ScZrV2As2 (I4mm)
functional: GGA-PBEsol
lowest zone-centre optic mode frequency (negative when imaginary): 136.2 cm⁻¹

VNiPt2 (P4/mmm)
functional: r2SCAN meta-GGA
volume per atom: 13.6 A^3/atom

LaIrGaN (P4/nmm)
functional: HSE06 hybrid DFT
volume per atom: 17.5 A^3/atom

Na2SrAsF (P4/mmm)
functional: DFT-LDA
bulk modulus B: 46 GPa

GaAsO4 (Cmmm)
functional: BLYP
average electron effective mass: 0.23 m_0

ScBi2SbS6 (P1), uniaxially strained by +1.2% along [001]
functional: DD-RSH-CAM
computed minimum direct energy gap: 2.570 eV

HgZnSn2P4 (I-4)
functional: HSEsol
computed bandgap energy: 1.10 eV

HfNbSi (Ima2)
functional: PET-OMat-S (machine-learned potential)
volume per atom: 17.5 A^3/atom